Calculations on interstitial Na in Zn4SeS3 in P-43m (an ordered alloy, in the growth that favours it most, with chemical potentials relative to the elements of -1.11 eV for Na) with r²SCAN with HSE06 band edges (remark: a lower state may be missing; not checked against measurements) yield a defect formation energy at the valence band maximum (q = +1) of -0.34 eV, a defect formation energy at the valence band maximum (q = -1) of 5.75 eV and a formation energy ΔE_f with the Fermi level at the center of the bandgap of 1.18 eV. Calculations on I on Se's site in MgZn3Se4 in P-43m (an ordered alloy, in the growth that favours it most, with chemical potentials relative to the elements of -1.22 eV for I and -1.7 eV for Se) with r²SCAN with HSE06 band edges + a hydrogenic model with r²SCAN's band mass (remark: not converged with the cell's size; not checked against measurements) yield a defect formation energy at the valence band maximum (q = 0) of 1.55 eV.